First-principles data

1. methylated amorphous SiO2 with 2.8 × 10¹⁴ Si-CH3/cm² and 1.4 × 10¹⁴ OH/cm² (SiOCH model), dicarbonyl(cyclopentadienyl)cobalt adsorbed on a full inhibitor layer of bis(dimethylamino)dimethylsilane (bound by SiMe2(NMe2)2 + H* → SiC4H12N* + C2H7N; 0.7 per nm²), lateral cell area 1.45 nm², under 10 Pa of gas: transition-state theory on r²SCAN+rVV10 (remark: not checked against measurements; one patch of a glass that a learned potential made; the slab may have a lower form; with estimated vibrations) log10 of the equilibrium fractional coverage by the intact molecule at 250 °C, ignoring reactions -8.6